Calculated properties

CNb3Sb (Cmcm); DFT-r2SCAN; average net Bader charge per Nb atom: 1.03 e; average net Bader charge per C atom: -1.91 e; average net Bader charge per Sb atom: -1.19 e
NdVO4 (I41/amd); DFT-r2SCAN; average net Bader charge per Nd atom: 2.30 e; average net Bader charge per V atom: 2.26 e; average net Bader charge per O atom: -1.14 e
Cu4S4Sc (I-42m); DFT-r2SCAN; average net Bader charge per Cu atom: 0.51 e; average net Bader charge per Sc atom: 1.65 e; average net Bader charge per S atom: -0.92 e
AgRuSc2 (P4/mmm); DFT-r2SCAN; average net Bader charge per Sc atom: 1.50 e; average net Bader charge per Ru atom: -1.86 e; average net Bader charge per Ag atom: -1.15 e
Ni2Pt (Immm); DFT-r2SCAN; average net Bader charge per Ni atom: 0.28 e; average net Bader charge per Pt atom: -0.55 e
AlCa2Cu3 (P63/mmc); DFT-r2SCAN; average net Bader charge per Ca atom: 1.29 e; average net Bader charge per Cu atom: -0.93 e; average net Bader charge per Al atom: 0.20 e
Y3FeAl3Sn2 (P-62m); DFT-r2SCAN; average net Bader charge per Y atom: 1.56 e; average net Bader charge per Fe atom: -1.74 e; average net Bader charge per Al atom: 0.35 e; average net Bader charge per Sn atom: -1.99 e
AlAuCu4 (C2/m); DFT-r2SCAN; average net Bader charge per Cu atom: -0.13 e; average net Bader charge per Au atom: -1.05 e; average net Bader charge per Al atom: 1.58 e